Simulation summary

Compound; Symmetry; System; Method; Remark; Result
Mo3Al; Pm-3n; off-center H on Al's site; r2SCAN; not checked against measurements; "relative formation energy of H (most stable site = 0) under extreme Mo-rich conditions, at which a native defect forms at no energy cost 1.18 eV; relative formation energy of H (most stable site = 0) under extreme Al-rich conditions, at which a native defect forms at no energy cost 3.25 eV; relative formation energy of H (most stable site = 0) at chemical potentials midway between the two limits 2.22 eV"
titanium trialuminide; I4/mmm, no. 139; interstitial hydrogen, tetragonal D0_22-ordered, space group I4/mmm (No. 139); PBEsol; not checked against measurements; "relative formation energy of H (most stable site = 0) under extreme Al-rich conditions, at which a native defect forms at no energy cost 0.00 eV; relative formation energy of H (most stable site = 0) under extreme Ti-rich conditions, at which a native defect forms at no energy cost 0.00 eV; relative formation energy of H (most stable site = 0) at chemical potentials midway between the two limits 0.00 eV"
wolfram; Im3̄m, no. 229; interstitial hydrogen; PBEsol; not checked against measurements; defect formation energy relative to the lowest-energy H site 0.00 eV